When gaseous GaMe2(dmae) (name: (2-dimethylaminoethoxo)dimethylgallium) is calculated with ωB97X-D3(BJ), the smallest C-Ga-O angle is 113 degrees, the largest C-Ga-O angle is 115 degrees and the N-Ga-O angle is 86 degrees.